Calculated properties

HSEsol gives Pb2SnSeTe2 (P-3m1) a calculated VBM–CBM gap of 0.66 eV.